Within HSEsol, Ca2Ir3Pb (R-3m) is found to have a theoretical band gap of 0.00 eV.